Computed values

Pb4SnSe5 [C2/m], (100) surface, 12.4 Å film / LDA / electron affinity (EA) 4.13 eV
MgAg2GeS4 [I-4], (100) surface, 11.3 Å film / vdW-DF3-opt2 / electron affinity (EA) 4.98 eV